First-principles data

CsRbF₂ (P4/mmm) / rSCAN / calculated smallest direct gap 6.866 eV